Relaxed structures from a DFT study of interstitial C near the interface of SiO2 on 4H-SiC(1-100)

They can include metastable forms and reference structures, such as a clean host or a free molecule. Learned potentials proposed many of the starting structures, and made any amorphous part.

A periodic cell (C161H8O138Si224, charge +1, net moment 1 μB), relaxed in HSE06:
531
Lattice="12.3112 10.0772 0 -12.3112 10.0772 0 -0.1149 0.7693 25.09" pbc="T T T"
Si -4.681 5.152 0.192
Si 4.513 5.321 0.19
C -4.54 7.06 0.21
C 7.776 7.095 0.21
C -7.706 7.155 0.172
C 4.615 7.215 0.173
H -9.278 10.011 0.169
H 3.043 10.036 0.191
Si -4.664 15.28 0.2
Si 4.528 15.323 0.197
Si 1.475 5.303 0.334
C 1.5 7.189 0.252
Si 1.484 15.362 0.332
C 1.49 17.252 0.254
Si -1.557 5.144 0.367
C -1.562 7.037 0.38
Si -1.552 15.229 0.368
C -1.563 17.119 0.384
Si 3.02 2.804 1.121
C -3.153 4.54 1.141
Si -9.256 7.748 1.14
Si -6.145 7.719 1.072
Si 3.062 7.775 1.146
Si 6.175 7.788 1.069
Si 3.03 12.854 1.137
C -3.154 14.624 1.141
C 6.083 14.646 1.067
C -6.23 14.714 1.071
Si -0.01 2.649 1.168
Si -3.117 2.696 1.242
C -0.006 4.537 1.191
C 3.037 4.689 1.198
Si -3.089 7.743 1.216
Si -0.023 7.762 1.195
Si 9.225 7.769 1.216
C -9.258 9.623 1.196
C -6.129 9.632 1.165
C -3.107 9.647 1.195
C -0.064 9.641 1.209
C 3.05 9.639 1.215
C 6.177 9.665 1.177
C 9.203 9.66 1.197
Si -0.005 12.73 1.175
Si -3.114 12.783 1.231
Si 6.105 12.764 1.157
C -0.007 14.613 1.192
C 3.035 14.744 1.203
Si -0.025 17.836 1.202
C -0.066 19.715 1.207
Si -6.197 12.874 1.259
C 1.543 2.088 2.032
Si -10.804 10.269 2.048
Si -7.717 10.269 2.019
Si 4.601 10.285 2.038
C -7.748 12.176 1.974
C 1.532 12.164 2.047
C 4.556 12.18 2.017
C -1.557 2.082 2.082
Si -4.631 10.258 2.1
Si -1.573 10.262 2.111
Si 1.508 10.274 2.061
Si 7.675 10.272 2.106
Si 10.733 10.266 2.11
C -4.674 12.163 2.063
C -1.568 12.157 2.072
C 7.643 12.165 2.081
Si -6.196 5.207 2.888
Si -3.126 5.209 2.927
Si 6.117 5.253 2.907
C -6.158 7.11 2.866
C 3.06 7.145 2.93
C 6.156 7.137 2.869
Si -3.122 15.297 2.929
C 3.058 17.213 2.926
Si -0.025 5.203 2.961
Si 3.046 5.261 2.962
C -3.099 7.106 2.961
C -0.02 7.103 2.951
Si -0.022 15.28 2.962
Si 3.049 15.324 2.962
C -3.098 17.19 2.961
C -0.02 17.179 2.956
Si -1.562 2.705 3.842
Si 1.518 2.711 3.818
C -4.662 4.594 3.81
C -1.579 4.592 3.824
C 1.517 4.599 3.848
C 4.591 4.605 3.807
Si -7.706 7.748 3.79
Si -4.641 7.731 3.822
Si -1.557 7.731 3.847
Si 7.673 7.746 3.827
Si 1.517 7.75 3.836
Si 4.606 7.764 3.797
C -10.803 9.636 3.824
C -7.706 9.643 3.796
C -4.639 9.624 3.846
C 1.505 9.637 3.833
C 4.6 9.647 3.816
Si -7.733 12.795 3.808
Si -4.655 12.792 3.846
Si -1.565 12.784 3.839
Si 1.518 12.785 3.827
Si 4.575 12.786 3.808
Si 7.659 12.783 3.84
C -4.663 14.677 3.806
C -1.58 14.67 3.823
C 4.59 14.677 3.814
Si -1.557 17.812 3.849
Si 1.518 17.824 3.834
C -1.57 9.622 3.86
C 7.677 9.63 3.858
C 10.744 9.623 3.862
C 1.515 14.674 3.852
Si -0.024 0.186 4.727
C -0.021 2.083 4.71
Si -9.258 10.261 4.699
Si -6.183 10.264 4.71
Si -3.102 10.259 4.739
Si -0.026 10.263 4.731
Si 3.052 10.265 4.709
Si 6.13 10.268 4.718
Si 9.212 10.263 4.743
C -9.258 12.159 4.69
C -6.195 12.159 4.686
C -3.109 12.157 4.712
C -0.029 12.16 4.711
C 3.047 12.159 4.706
C 6.117 12.16 4.696
C 9.208 12.159 4.721
Si -4.649 5.226 5.593
Si -1.572 5.226 5.603
Si 1.507 5.229 5.623
Si 4.59 5.232 5.592
C -7.711 7.126 5.573
C -4.641 7.12 5.593
C -1.562 7.117 5.614
C 1.514 7.122 5.613
C 4.601 7.126 5.577
C 7.671 7.121 5.595
Si -4.648 15.309 5.596
Si -1.571 15.305 5.603
Si 1.508 15.305 5.625
Si 4.591 15.305 5.59
C -1.562 17.194 5.615
C 1.515 17.199 5.612
Si -0.032 2.709 6.485
C -3.105 4.597 6.484
C -0.041 4.597 6.498
C 3.055 4.597 6.494
Si -6.176 7.746 6.476
Si -3.101 7.744 6.494
Si -0.029 7.743 6.508
Si 3.06 7.744 6.488
Si 6.136 7.748 6.479
C -9.26 9.633 6.474
C -6.178 9.634 6.476
C -3.097 9.633 6.502
C -0.029 9.632 6.5
C 3.049 9.632 6.483
C 6.134 9.634 6.484
C 9.217 9.634 6.507
Si -9.265 12.785 6.47
Si -6.185 12.784 6.462
Si -3.101 12.785 6.494
Si -0.035 12.786 6.486
Si 3.044 12.784 6.476
Si 6.126 12.783 6.463
Si 9.212 12.785 6.495
C -6.189 14.671 6.463
C -3.105 14.673 6.482
C -0.042 14.675 6.499
C 3.055 14.675 6.497
C 6.122 14.671 6.466
Si -3.1 17.823 6.497
Si -0.028 17.821 6.508
Si 3.061 17.82 6.486
C -0.026 19.709 6.497
C -7.721 12.156 7.32
C -4.647 12.158 7.347
C 4.59 12.156 7.326
C -1.557 2.09 7.394
C 1.501 2.081 7.35
Si -10.802 10.263 7.374
Si -7.72 10.261 7.353
Si -4.638 10.265 7.37
Si -1.558 10.267 7.397
Si 1.508 10.264 7.378
Si 4.591 10.262 7.357
Si 7.674 10.266 7.374
Si 10.755 10.268 7.398
C -1.561 12.166 7.392
C 1.496 12.158 7.355
C 7.666 12.159 7.351
C -6.166 7.118 8.241
C 6.145 7.118 8.243
Si -6.189 15.304 8.235
Si 6.123 15.303 8.235
Si -3.102 5.23 8.264
Si -0.05 5.227 8.283
Si 3.054 5.224 8.284
C -3.1 7.123 8.266
C -0.038 7.12 8.288
C 3.062 7.118 8.27
Si -3.101 15.307 8.264
Si -0.05 15.304 8.284
Si 3.054 15.301 8.284
C -3.099 17.199 8.268
C -0.037 17.197 8.288
C 3.063 17.196 8.268
Si 1.488 2.698 9.123
C -4.655 4.597 9.093
C 1.489 4.588 9.145
Si -7.688 7.733 9.141
Si -4.636 7.749 9.149
Si 4.623 7.733 9.143
C -10.808 9.631 9.15
C -7.714 9.617 9.114
C -4.63 9.635 9.138
C 4.597 9.617 9.119
C 7.683 9.635 9.141
Si -7.718 12.784 9.076
Si -4.647 12.787 9.118
Si 1.486 12.776 9.125
Si 4.594 12.783 9.078
Si 7.665 12.787 9.12
C -4.655 14.673 9.091
C 1.489 14.666 9.146
Si -1.558 2.714 9.184
C -1.584 4.606 9.208
C 4.609 4.595 9.162
Si -1.581 7.749 9.184
Si 1.513 7.744 9.154
Si 7.676 7.75 9.151
C -1.554 9.639 9.172
C 1.501 9.63 9.154
C 10.759 9.639 9.173
Si -1.559 12.792 9.184
C -1.584 14.683 9.209
C 4.609 14.672 9.164
Si -1.58 17.827 9.184
Si 1.514 17.821 9.152
C -9.257 12.124 9.902
C -6.201 12.148 9.947
C 3.052 12.124 9.904
Si -9.25 10.227 10.003
Si 3.061 10.227 10.006
Si -6.182 10.265 9.986
Si -3.094 10.276 10.042
Si 6.13 10.266 9.989
Si 9.218 10.276 10.043
C 6.11 12.148 9.951
C -3.116 12.158 10.012
C 9.197 12.159 10.014
C -0.013 2.098 10.1
Si -0.023 10.271 10.084
C -0.015 12.175 10.102
Si -0.021 20.348 10.082
Si -4.663 5.236 10.839
Si -4.663 15.313 10.838
Si 1.48 5.235 10.913
C -7.645 7.114 10.923
C -4.631 7.135 10.93
C 1.517 7.126 10.928
C 4.666 7.114 10.924
C 7.68 7.135 10.93
Si 1.48 15.312 10.915
C 1.518 17.203 10.927
Si 4.648 5.221 10.975
Si -1.596 5.258 11.016
C -1.603 7.152 10.988
Si -1.595 15.335 11.017
Si 4.648 15.298 10.976
C -1.602 17.229 10.988
Si -9.276 12.777 11.6
Si 3.035 12.776 11.602
C 3.033 4.588 11.732
C -6.173 9.68 11.749
Si -6.244 12.754 11.701
Si 6.068 12.754 11.703
C 3.033 14.664 11.733
C -3.193 4.566 11.777
Si 3.11 7.696 11.768
Si -6.136 7.807 11.824
Si -0.032 7.762 11.805
Si 6.176 7.807 11.825
C -9.236 9.569 11.783
C 3.075 9.568 11.786
C -3.09 9.698 11.829
C 6.139 9.68 11.752
C 9.222 9.698 11.83
Si -3.103 12.764 11.785
Si 9.209 12.764 11.786
C -6.104 14.626 11.843
C -3.193 14.642 11.776
C 6.207 14.627 11.846
Si -0.031 17.839 11.804
Si 3.111 17.773 11.766
Si -0.013 2.752 11.916
C -0.047 4.649 11.92
Si -3.139 7.822 11.868
C -0.019 9.626 11.879
Si -0.014 12.829 11.919
C -0.048 14.726 11.923
Si -3.138 17.899 11.868
C -0.018 19.703 11.877
C 1.615 2.052 12.641
Si -7.719 10.281 12.638
Si 4.592 10.281 12.641
C 1.614 12.128 12.645
C -7.797 12.17 12.576
C -4.708 12.2 12.623
C 4.514 12.17 12.577
C 7.604 12.201 12.625
C -1.575 2.088 12.704
Si -10.74 10.224 12.68
Si 1.571 10.221 12.685
Si -4.663 10.335 12.659
Si 7.649 10.335 12.661
C -1.577 12.165 12.704
Si -1.55 10.293 12.786
Si 10.762 10.294 12.785
O -3.618 4.944 13.128
O -3.619 15.02 13.128
O 3.28 6.922 13.218
O 3.282 16.999 13.215
O -0.079 7.1 13.302
O -0.078 17.177 13.302
Si 2.985 5.334 13.437
Si 2.985 15.411 13.437
O -5.927 7.509 13.451
O 6.385 7.507 13.451
O -3.344 7.571 13.497
Si -5.159 14.523 13.506
Si 7.154 14.524 13.508
O -3.343 17.646 13.496
Si 0.077 5.506 13.609
Si 0.078 15.584 13.612
H -1.642 2.479 13.728
H -1.646 12.556 13.729
O 2.121 2.528 13.92
O 2.121 12.605 13.923
O -4.999 12.912 13.86
O 7.314 12.913 13.862
H -7.679 9.83 14.043
H 4.633 9.83 14.046
Si -8.551 12.856 14.11
Si 3.761 12.857 14.111
O 1.56 5.248 14.178
O -10.578 9.721 14.211
O -4.705 9.731 14.173
O 1.733 9.712 14.214
O 7.609 9.729 14.174
O 1.562 15.326 14.179
O 3.996 4.402 14.309
Si -4.657 8.105 14.325
Si 7.656 8.103 14.324
O 3.998 14.48 14.309
O -1.493 9.833 14.359
O 10.821 9.835 14.358
O -5.678 5.12 14.844
O -0.923 5.092 14.804
O -5.684 15.195 14.84
O -0.919 15.17 14.81
O -8.121 12.162 15.476
O 4.193 12.162 15.476
O 2.789 7.738 15.749
Si 1.762 9 15.661
O 2.794 17.822 15.729
Si 1.764 19.081 15.655
O -4.658 7.835 15.919
O 7.656 7.83 15.917
Si -1.126 9.42 15.887
O 0.238 18.61 15.949
Si -1.124 19.495 15.886
O 0.235 8.532 15.953
O -1.282 3.097 16.448
Si -0.97 4.683 16.368
Si -0.965 14.76 16.373
Si -6.204 15.236 16.366
Si 6.107 15.238 16.368
O -7.238 6.407 16.454
O 5.076 6.407 16.455
O -1.283 13.176 16.456
O -2.359 8.693 16.606
O -2.353 18.758 16.6
O -10.022 10.095 16.744
O 2.289 10.096 16.744
Si -8.328 7.525 16.82
Si 3.989 7.525 16.83
O -0.794 10.701 16.791
O 11.515 10.698 16.794
Si -8.109 12.913 16.91
Si 4.204 12.913 16.909
O -6.821 13.86 16.948
O 5.49 13.862 16.946
O 2.962 3.853 17.103
O 0.456 4.928 17.134
O -2.179 5.444 17.1
O -7.685 9.018 17.085
O 4.629 9.021 17.084
O 2.96 13.926 17.101
O 0.46 15.003 17.142
O -2.173 15.522 17.108
O -4.884 5.269 17.241
Si -3.808 8.357 17.235
Si 8.508 8.354 17.23
O -4.878 15.34 17.23
Si -0.607 2.037 17.464
Si -0.611 12.113 17.469
O 0.94 2.425 17.711
Si -8.714 10.145 17.709
Si 3.599 10.148 17.708
O 0.936 12.5 17.722
Si 1.537 3.926 17.835
Si 1.539 13.999 17.841
O -8.121 11.641 17.918
O 4.193 11.642 17.917
Si -3.516 5.531 18.004
O -4.543 9.633 17.977
O 7.782 9.635 17.964
Si -3.517 15.607 18.001
O 3.268 7.108 18.226
O 3.239 17.184 18.203
O -3.639 7.141 18.327
O -3.643 17.215 18.326
O -1.268 2.149 18.926
O -1.278 12.214 18.93
O -3.455 14.444 19.15
O -3.445 4.37 19.152
O -9.111 9.595 19.183
O 3.202 9.603 19.183
O 1.807 4.338 19.373
O 1.816 14.403 19.379
Si -8.981 8.015 19.54
Si -4.314 10.201 19.512
Si 8.015 10.206 19.497
Si 3.337 8.028 19.557
O 9.584 9.793 19.637
O -2.744 9.793 19.651
O -4.443 11.863 19.806
O 7.886 11.864 19.781
O -7.498 7.754 20.12
O 4.806 7.781 20.174
Si -3.765 13.333 20.316
Si 8.554 13.325 20.311
O -0.625 8.177 20.373
O -0.612 18.251 20.351
Si -1.027 2.174 20.524
O 2.077 7.639 20.464
O -5.321 9.306 20.487
O 7.008 9.321 20.471
Si -1.038 12.248 20.529
O 2.086 17.703 20.47
Si -1.633 19.466 20.747
Si -1.652 9.387 20.763
Si 1.202 4.356 20.866
Si 1.205 14.418 20.871
O 0.196 3.102 21.018
Si -6.209 8.029 21.043
O 11.539 10.735 21.042
O 0.188 13.171 21.015
O -2.405 2.799 21.085
O 0.398 5.758 21.059
Si 0.613 7.365 21.074
Si 6.106 8.083 21.076
O -0.796 10.734 21.061
O -2.415 12.88 21.09
O 0.401 15.822 21.051
Si 0.613 17.428 21.063
O -5.36 6.655 21.215
O 6.932 6.692 21.261
O 7.787 14.246 21.446
O -4.518 14.275 21.452
O 2.43 4.174 21.95
O -2.641 8.982 21.971
O 9.7 8.991 21.964
O 2.424 14.22 21.957
Si -4.511 5.635 22.163
Si -4.5 15.746 22.167
O -3.079 6.425 22.37
O -3.065 16.524 22.365
O -6.849 8.226 22.516
O 5.501 8.364 22.544
O 0.634 7.905 22.587
O 0.607 17.964 22.578
Si -2.944 7.887 23.082
O -9.392 8.916 23.127
O 2.946 8.975 23.135
Si -2.923 17.987 23.083
O -6.604 13.382 23.429
Si 2.727 4.544 23.492
Si 2.735 14.576 23.503
Si -7.862 8.801 23.601
Si 4.483 8.948 23.626
O -5.003 5.471 23.716
Si 1.418 8.797 23.657
O -11.54 10.292 23.704
O 0.786 10.311 23.705
O -7.317 10.36 23.703
O -4.975 15.567 23.732
Si 1.385 18.848 23.656
O 4.062 5.477 23.771
O 4.972 10.509 23.76
O -4.608 10.918 23.85
O 4.087 15.482 23.774
O 1.435 5.421 23.93
O -4.322 8.234 23.927
O 8.017 8.256 23.929
O -1.789 10.965 23.916
O 7.654 10.984 23.884
O 10.5 10.951 23.915
O 1.457 15.494 23.925
H -1.616 5.502 24.046
H -1.62 15.58 24.048
O -1.677 8.123 24.07
O -1.654 18.202 24.073
Si -6.08 10.934 24.522
C -6.383 12.885 24.459
Si -0.322 1.034 24.58
O 2.894 3.29 24.563
Si -0.298 11.123 24.587
Si 6.18 11.204 24.573
Si -3.2 11.27 24.63
Si 9.077 11.29 24.621
O 2.853 13.335 24.583
O -0.077 2.65 24.782
O -0.081 12.74 24.786
O 5.967 12.81 24.766
O -3.294 12.891 24.823
O 9.09 12.909 24.832
